Calculated properties

ordered SnS0.5Se1.5 (#6) by rev-vdW-DF2 (remark: doubtful) -> electron band mass 0.28 m_e
Pt3Se2S4, 2D slab by r²SCAN -> electron band mass 0.37 m_e
SnSiO4 (C2221) by PBE+D3(BJ) (remark: doubtful: it relaxed to a cell whose proportions differ from the given one's by over 8%) -> electron band mass 0.49 m_e
HfSnGeSiO8 (#5) by LDA -> electron band mass 0.72 m_e
Sn3ZnO4 (#25) by r²SCAN -> electron band mass 0.47 m_e
Cd4Mg3HgS4Se4 (#156) by PBEsol -> electron band mass 0.13 m_e
In2TaSbO8 (#8) by PBEsol -> electron band mass 0.28 m_e
ordered Mg0.5Zn0.5Cl2 (#12) by PBE+D3 -> electron band mass 0.47 m_e
K5Ba2Sb3 (#139) by PBEsol -> electron band mass 0.18 m_e
Zn6Te2S3Se (#25) by LDA -> electron band mass 0.12 m_e
GeSb2STe3 (R3m) by AM05 (remark: doubtful: the gap is so narrow that the bands may be inverted) -> electron band mass 0.15 m_e
SeS11 (C2) by PBE+D3(BJ) (remark: doubtful) -> electron band mass 1.33 m_e
HgGeSe2 (Pmn21) by PBE (remark: doubtful: it relaxed to a cell whose proportions differ from the given one's by over 8%) -> electron band mass 0.33 m_e
GaB3P4 (#215) by PBEsol -> electron band mass 0.23 m_e
3R-MoSe2 (R3m), sheet, 2 layers by LDA -> electron band mass 0.68 m_e
In3AlGa2N6 (#12) by PBE (remark: doubtful) -> electron band mass 0.27 m_e